Computed values

compound & case & method & remark & result \\
\hline
gaseous Ir(C5H6ClO2)3 (C5H6ClO2 has SMILES CC(=O)C(Cl)=C(C)[O-]) & from the crystal with space group C2/c, 2 formula units per primitive cell, hypothetical packing copied from the Fe analogue & rev-vdW-DF2 & - & permanent dipole moment 0.00 D; mean distance between bonded iridium and oxygen atoms 2.009 angstrom \\
gaseous Cu(hfac)2(OMe2) & hfac: hexafluoroacetylacetonato & PBE0-D3(BJ) & - & permanent dipole moment 2.60 D; orbital energy of the HOMO -7.84 eV; calculated E$_{LUMO}$ − E$_{HOMO}$ 4.81 eV; ZPE 569.3 kJ mol⁻¹; S°_298 834 J/(mol K); calculated harmonic wavenumber of the strongest IR absorption band 1239 1/cm \\
gaseous H2O & - & ωB97X-D3(BJ) & - & total dipole moment 2.05 D \\
gaseous TiF2Cl2 & name: dichlorodifluorotitanium & ωB97M-V without VV10//ωB97X-D3(BJ) & - & permanent dipole moment 0.20 D \\
gaseous Mn(iPr-fmd)2 & iPr-fmd: N,N'-diisopropylformamidinato & PBE0-D3(BJ) & - & permanent dipole moment 0.01 D; orbital energy of the HOMO -5.51 eV; calculated E$_{LUMO}$ − E$_{HOMO}$ 5.17 eV; ZPE 1131.9 kJ mol⁻¹; S°_298 716 J/(mol K); calculated harmonic wavenumber of the strongest IR absorption band 1625 1/cm \\
gaseous Ti(CH3)CpCl2 & - & ωB97X-D3(BJ) & - & total dipole moment 3.94 D \\
gaseous GeHFCl & name: chlorofluorogermyl radical & ωB97M-V without VV10//ωB97X-D3(BJ) & - & permanent dipole moment 2.25 D \\
gaseous GaPhCl2 & - & PBE0-D3(BJ) & - & permanent dipole moment 3.60 D; orbital energy of the HOMO -7.87 eV; calculated E$_{LUMO}$ − E$_{HOMO}$ 6.08 eV; ZPE 245.5 kJ mol⁻¹; S°_298 404 J/(mol K); calculated harmonic wavenumber of the strongest IR absorption band 434 1/cm \\
gaseous ZnH(SH) & name: hydrido(sulfanyl)zinc & ωB97M-V without VV10//ωB97X-D3(BJ) & - & permanent dipole moment 1.18 D \\
Al + Hg system (two neutral atoms in free space) & lowest electronic state located, positive if the negative end points away from Hg & scalar-relativistic r2SCAN & - & dipole moment μ at an interatomic distance of 0.25 Å -3.96 D; dipole moment μ at an interatomic distance of 0.3 Å -4.71 D; dipole moment μ at an interatomic distance of 0.35 Å -2.91 D; dipole moment μ at an interatomic distance of 0.4 Å -1.57 D; dipole moment μ at an interatomic distance of 0.45 Å -0.62 D; dipole moment μ at an interatomic distance of 0.5 Å -0.05 D \\
gaseous AlCl(NMe2) & name: chloro(dimethylamido)aluminium & ωB97M-V without VV10//ωB97X-D3(BJ) & - & permanent dipole moment 2.24 D \\
gaseous S(NH2)2 & - & PBE0-D3(BJ) & - & permanent dipole moment 3.08 D; orbital energy of the HOMO -6.58 eV; calculated E$_{LUMO}$ − E$_{HOMO}$ 6.14 eV; ZPE 142.4 kJ mol⁻¹; S°_298 270 J/(mol K); calculated harmonic wavenumber of the strongest IR absorption band 485 1/cm \\
gaseous SnMe3(NCO) & - & PBE0-D3(BJ) & - & permanent dipole moment 4.55 D; orbital energy of the HOMO -7.69 eV; calculated E$_{LUMO}$ − E$_{HOMO}$ 7.08 eV; ZPE 318.3 kJ mol⁻¹; S°_298 456 J/(mol K); calculated harmonic wavenumber of the strongest IR absorption band 2342 1/cm \\
gaseous BEt & name: ethylboron & ωB97M-V without VV10//ωB97X-D3(BJ) & - & permanent dipole moment 2.91 D \\
V + Te system (two neutral atoms in free space) & lowest electronic state located, positive if the negative end points away from Te & scalar-relativistic r2SCAN & - & dipole moment μ at an interatomic distance of 0.7 Å 0.28 D; dipole moment μ at an interatomic distance of 0.8 Å -3.00 D; dipole moment μ at an interatomic distance of 0.9 Å -3.37 D; dipole moment μ at an interatomic distance of 1 Å -2.74 D; dipole moment μ at an interatomic distance of 1.1 Å -0.83 D; dipole moment μ at an interatomic distance of 1.2 Å -0.68 D \\
gaseous RuBr2 & name: ruthenium dibromide & ωB97M-V without VV10//ωB97X-D3(BJ) & - & permanent dipole moment 0.00 D \\
gaseous Ba(diglyme)(C2H12B2N)2 (C2H12B2N has SMILES [BH3-][N+]([BH3-])(C)C) & from the crystal with space group Pnma, 4 formula units per primitive cell, hypothetical packing copied from the Ca analogue & rev-vdW-DF2 & - & permanent dipole moment 6.90 D; mean distance between bonded barium and oxygen atoms 2.817 angstrom; mean distance between bonded barium and boron atoms 3.130 angstrom \\
gaseous Fe(iPr-amd) & name: (N,N'-diisopropylacetamidinato)iron & ωB97M-V without VV10//ωB97X-D3(BJ) & a ground state's spin is unsure & permanent dipole moment 3.49 D \\
gaseous RhH(PF3)4 & - & PBE0-D3(BJ) & - & total dipole moment 0.43 D; E(HOMO) -7.84 eV; calculated frontier orbital energy gap 6.45 eV; zero-point energy 132.1 kJ mol⁻¹; absolute entropy at 298 K and standard pressure 630 J/(mol K) \\
gaseous Si(vinyl)F & name: fluoro(vinyl)silicon & ωB97M-V without VV10//ωB97X-D3(BJ) & - & permanent dipole moment 2.12 D \\
gaseous [SiF2]2 & - & PBE0-D3(BJ) & - & permanent dipole moment 0.00 D; orbital energy of the HOMO -7.33 eV; calculated E$_{LUMO}$ − E$_{HOMO}$ 3.90 eV; ZPE 29.9 kJ mol⁻¹; S°_298 366 J/(mol K); calculated harmonic wavenumber of the strongest IR absorption band 833 1/cm \\
gaseous TaF4(NHtBu) & - & PBE0-D3(BJ) & - & permanent dipole moment 3.57 D; orbital energy of the HOMO -8.15 eV; calculated E$_{LUMO}$ − E$_{HOMO}$ 6.05 eV; ZPE 386.3 kJ mol⁻¹; S°_298 477 J/(mol K); calculated harmonic wavenumber of the strongest IR absorption band 678 1/cm \\
gaseous Cu(acac)(CO) & name: (acetylacetonato)(carbonyl)copper & ωB97M-V without VV10//ωB97X-D3(BJ) & - & permanent dipole moment 0.52 D \\
Rb + Zr system (two neutral atoms in free space) & lowest electronic state located, positive if the negative end points away from Zr & scalar-relativistic r2SCAN & - & dipole moment μ at an interatomic distance of 0.3 Å -1.15 D; dipole moment μ at an interatomic distance of 0.35 Å -0.60 D; dipole moment μ at an interatomic distance of 0.4 Å -0.69 D; dipole moment μ at an interatomic distance of 0.45 Å 0.01 D; dipole moment μ at an interatomic distance of 0.5 Å -0.66 D; dipole moment μ at an interatomic distance of 0.6 Å -0.84 D \\